{"formula": "BaCaLi₂P₂", "sg": "P-3m1, No. 164", "xc": "DFT-r2SCAN", "ΔHf [eV per atom]": -1.15}
{"formula": "HfMoCN", "sg": "Pmn2₁, No. 31", "xc": "PET-MAD-S 1.6 (machine-learned potential)", "bulk elastic modulus [GPa]": 282}
{"formula": "AlGaTa₂O₈", "sg": "Cm, No. 8", "xc": "PET-MAD-S 1.6 (machine-learned potential)", "bulk elastic modulus [GPa]": 192}
{"formula": "NiAl", "sg": "P63/mmc", "xc": "DFT-PBEsol", "lowest q = 0 optical phonon frequency ν_opt (minus sign if imaginary) [cm^-1]": 215.5}
{"formula": "SnWMoS₆", "sg": "Cm, No. 8", "case": "ε_[010] = +1%, uniaxial", "xc": "MACE-MPA-0+D3(BJ) (machine-learned potential)", "E_strain [meV atom⁻¹]": 1.097, "stress along the uniaxial loading direction (positive for tension) [GPa]": 1.797}
{"formula": "NbCo₂", "sg": "Immm, No. 71", "xc": "PET-OMat-S (machine-learned potential)", "lowest q = 0 optical phonon frequency ν_opt (minus sign if imaginary) [cm^-1]": 145.1}
{"formula": "rutile-type ZrO2", "sg": "P42/mnm", "case": "+2% biaxial strain in the (001) plane", "xc": "DFT-r2SCAN", "remark": "without LO-TO splitting", "top zone-centre optical mode [cm^-1]": 744, "measured": "unstrained ZrO2 (monoclinic, P21/c): highest zone-centre phonon = 757 cm⁻¹ (highest Raman-active mode, Raman spectroscopy)"}
{"formula": "La2Ir2Zn", "sg": "Immm", "xc": "DFT-PBEsol", "electronic density of states near the Fermi level (within about 0.2 eV) [states/eV per atom]": 0.697, "polycrystalline shear modulus in the Voigt-Reuss-Hill approximation [GPa]": 22.18, "Young's modulus (Voigt–Reuss–Hill average) [GPa]": 62.48, "free-carrier plasma energy averaged over all directions [eV]": 4.331, "direction-averaged ρλ [10⁻¹⁶ Ω m²]": 13.00, "Poisson's ratio (Voigt–Reuss–Hill average)": 0.408}
{"formula": "GaAlSeS", "sg": "P3m1, No. 156", "case": "(0001) biaxial strain, ε = -2%", "xc": "HSE06+D3(BJ)", "calculated band-gap energy [eV]": 2.15}
{"formula": "ZnP₂", "sg": "Pna2₁, No. 33", "xc": "HSEsol+SOC", "Debye characteristic temperature from elastic data [K]": 445.8, "measured": "ZnP2 (α, P41212): Debye temperature = 465 K"}
{"formula": "Ag", "case": "(111) biaxial strain, ε = +3%", "xc": "SCC-DFTB (tight binding)", "electronic density of states near the Fermi level (within about 0.2 eV) [states/eV per atom]": 0.336, "mean Fermi velocity ⟨vF⟩ [10⁵ m/s]": 11.71, "E_strain [meV atom⁻¹]": 12.94, "average in-plane stress (tensile positive) [GPa]": 3.521}
{"formula": "Al₆TeSe₅", "sg": "C2/m, No. 12", "xc": "AM05", "remark": "doubtful: it includes the strain energy of another functional's geometry", "alloy formation enthalpy from the Fm-3m parent compounds AlTe and AlSe [meV atom⁻¹]": 10.36}
{"formula": "BaTiF₆", "sg": "R-3m, No. 166", "case": "ε_[11-20] = +1.2%, uniaxial", "xc": "DFT-r2SCAN", "remark": "without LO-TO splitting", "top zone-centre optical mode [cm^-1]": 616}
{"formula": "Mo2VSi6", "sg": "C222", "xc": "DFT-PBEsol", "electronic density of states near the Fermi level (within about 0.2 eV) [states/eV per atom]": 0.314, "polycrystalline shear modulus in the Voigt-Reuss-Hill approximation [GPa]": 164.2, "Young's modulus (Voigt–Reuss–Hill average) [GPa]": 390.9, "Poisson's ratio (Voigt–Reuss–Hill average)": 0.190, "polycrystalline longitudinal sound velocity [km/s]": 8.567, "transverse sound velocity vt of the polycrystalline aggregate [km/s]": 5.300}
{"formula": "ZnGa2STe2Se", "sg": "P1", "case": "-0.8% biaxial strain in the (100) plane", "xc": "DFT-PBEsol", "remark": "doubtful", "low-frequency dielectric constant": 12.3}
{"formula": "Nb₂V₃Fe", "sg": "R-3m, No. 166", "case": "(0001) biaxial strain, ε = -1.5%", "xc": "DFT-r2SCAN", "volume per atom [Å³/atom]": 14.3}